Calculated properties

With ωB97M-V//ωB97X-D3(BJ), we obtain for the gas-phase oxidative insertion of Ir(Me-amd)(CO) into H2O to form IrH(Me-amd)(OH)(CO) (Me-amd: N,N'-dimethylacetamidinate) (remark: this method missed its lab check on activation energies) an enthalpy of activation at 298 K (singlet pathway, from separated reactants) of -34.7 kJ mol⁻¹.

Calculations on interstitial H near the interface of amorphous Al2O3 on β-Ga2O3(-201) (0.2 Å into the β-Ga2O3 from interface 1, bonded to 1 O at charge +1, bonded to 3 Al at charge -1) with TASK (remark: one site in one model; one charge is only metastable; the same calculation in HSE06 missed its lab check) yield a Fermi-level position of the +1/0 charge-state crossover above the β-Ga2O3 VBM of 5.31 eV.

With PBEsol ΔSCF on r²SCAN+rVV10 geometries, we obtain for an N atom (bonded to H and 2 C, and to Ti of the surface) of intact adsorbed HNMe2 on bare (101) surface of anatase TiO2 (adsorbed at a surface density of 0.86 × 10¹⁴ per cm²) (remark: not checked against measurements) a N 1s CLS vs. N bonded to H and 2 C in gas-phase HNMe2 of 0.48 eV.

Calculations on a Cd atom occupying a Zr lattice site (Cd_Zr) in monoclinic ZrO2 (total spin moment of 1 μB in the +1 charge state and 0 μB in the 0 charge state) with HISS (remark: the same atoms are lower as another defect; the carrier changes its orbital on the way; the host also self-traps holes; such barriers missed their lab check, and real ones can be far lower) yield a ΔEb for h⁺ capture (Marcus), initial charge state 0 of 0.01 eV.

With DD-PBE0, we obtain for hydrogen interstitial defect in a-In-Ge-O, In/Ge = 5/1 (155-atom supercell, sample 6) (remark: a learned potential made the glass; the activation energy is too high, to judge by measurements on In-Ga-Zn oxides) a long-range diffusion barrier relative to the most stable site, q = +1 of 1.23 eV.

Calculations on the reaction Cu(hfac)2* + H* → Cu(hfac)* + Hhfac* on Al/Cu-terminated θ-CuAl2(101) (Hhfac: hexafluoroacetylacetone (enol), hfac: hexafluoroacetylacetonate) with r²SCAN+rVV10//rev-vdW-DF2 (remark: this method puts whole depositions too far uphill; a bond is so stretched that an adsorbate may be little more than its pieces) yield a reaction energy at infinite separation of the adsorbed species of -1.08 eV.

With LAK on r²SCAN geometries, we obtain for an O atom (bonded to 1 Ga and 3 Zn; 2.54 Å from the defect) at interstitial H (charge -1; as H on metal; nearest metals Zn at 1.6 Å, Zn at 1.8 Å, Zn at 2.7 Å, Zn at 3.0 Å and Ga at 3.1 Å) in amorphous mixed oxide of indium, gallium and zinc in the atomic proportions 1:1:4 (remark: such values missed their lab check; a learned potential made the glass; usually not the lowest form at this charge) a ¹⁷O quadrupole coupling C_Q (eQV_zz/h) of -2.69 MHz.

With rev-vdW-DF2, we obtain for Si2H6* → SiH3SiH2* + H* on Rh(211) precovered with 5.6 Cl/nm² (1.07 nm² surface supercell) (remark: not checked against measurements; an adsorbed state may be short-lived; only a state on top of the layer, and a chemisorbed one may have been missed; it may split as it lands; a bond is so stretched that an adsorbate may be little more than its pieces) a reaction energy at infinite separation of the adsorbed species of -2.03 eV.

With HISS, we obtain for Sc on Hf's site in HfZrO4 (space group Pc) (net spin 2 μB at charge +1 and 1 μB at charge 0) (remark: the same atoms are lower as another defect; such values missed their lab check) a vertical emission energy for radiative electron capture at charge state +1 of 4.03 eV.

Calculations on the etch step (*N)2(*NH)Si(NH2) + HF(g) + NH3(g) → (*N)(*NH)SiF(NH2) + *NH + NH3(g) (HF breaking the Si-N back bond (to *N), with NH3 as the proton's relay) on amorphous Si3N4 substrate covered with NH2 at 4.3 per nm² and NH at 4.3 per nm² (reaction site: Si, initial bonds to N: 1.71, 1.71, 1.81 and 1.85 Å, bond broken: 1.81 Å, cell area: 1.16 nm²) with transition-state theory on r²SCAN+rVV10 (remark: this method missed its lab check on barriers; a lower path may exist; a proton is already shared or passed in the adsorbed state; its edge-sharing tetrahedra may be unusually reactive; one patch of a glass that a learned potential made; one site of one small amorphous model; the surface is metastable, as it has a lower form) yield a log10 of the rate constant in s⁻¹ for reaction from the adsorbed state at 25 °C of -21.5, a log10 of the rate constant in s⁻¹ for reaction from the adsorbed state at 250 °C of -6.4 and a log10 of the rate constant in s⁻¹ for reaction from the adsorbed state at 600 °C of 1.7.

Calculations on S on N's site next to Ti on Al's site in wurtzite AlN (space group P63mc) (charge +1, spin 1/2, about Cs symmetry, nucleus: Al with 4 N at 1.86 to 1.91 Å, 3.26 Å from the atom with the most spin, mean of 2 alike) with PBEsol on HSE06 geometries (remark: the isotropic part lacks core polarization) yield an isotropic hyperfine parameter a for ²⁷Al of 5.97 MHz and a ²⁷Al anisotropic hyperfine constant b (A∥ = a + 2b) of 0.78 MHz.

Calculations on one excess Al atom in AlRu (space group Pm-3m) (occupying a Ru site after displacing its Ru atom) with r²SCAN + dilute-defect thermodynamics (remark: not checked against measurements; may not be converged with the cell's size; may depend on the cell's size) yield a low-temperature effective formation energy at exact stoichiometry of 5.36 eV.